crystal  space group  functional  remark  highest zone-center phonon frequency [cm-1]
NbW₃S₈  Pm  rVV10  without LO-TO splitting  394
Re₂SSeTe₂  P1̄  MACE-MPA-0+D3(BJ) (machine-learned potential)  without LO-TO splitting  385
Y3CBi  P4/mbm  PET-OMAD-S (machine-learned potential)  doubtful; without LO-TO splitting  414
Au₂CuIn  I4/mmm  DFT (PBEsol)  without LO-TO splitting  163
Cs₂SiH₆  Fm3̄m  DFT (PBEsol)  without LO-TO splitting  1745
In2GaP2As  Cm  DFT (PBEsol)  without LO-TO splitting  349
TaMnRuGa  F4̄3m  DFT (PBEsol)  without LO-TO splitting  243
Ti₂NiZn₅  I4/mmm  MACE-MPA-0 (machine-learned potential)  without LO-TO splitting  233
Ti3C2N  Immm  DFT (PBEsol)  without LO-TO splitting  679
SrMg6La5  Immm  DFT (PBEsol)  without LO-TO splitting  201
BaMgAu  P6̄2m  MACE-MPA-0 (machine-learned potential)  without LO-TO splitting  190
Ca₂MgAu  P4/mmm  PET-OMAD-S (machine-learned potential)  without LO-TO splitting  195